DFT results

According to DFT-r2SCAN, CuMn2As2O8 (#2) has a net magnetic moment of 0.8 μB per atom.
According to optPBE-vdW, the SnCo2U2 (1 0 0) surface (#127) (3.6 Å film) has a net magnetic moment of 0.9 μB per atom.
According to DFT (LDA), the ReSrF6 (1 1 0) surface (#225) (9.2 Å film) has a net magnetic moment of 0.4 μB per atom.
At the BEEF-vdW level, GdSc3Cu16Ga4 (P-43m) shows a net magnetic moment of 0.3 μB per atom.